Formula, Symmetry, System, Method, Calculated electronic band gap [eV]
Ba2PbZrO6, P4/nbm, -, HSE06, 1.38
KZnScS3, Cmcm, -, HSE06, 3.14
YOBr3, Cmc21, start: r²SCAN, GW (G0W0 from r2SCAN), 3.35
Rb2Na2BaP2, R-3m, -, HSE06, 1.41